Calculated properties

Calculations on CdSnO3 (C2/m) (+1% biaxial strain in the (001) plane) with LDA yield a volume of 14 Å³/atom.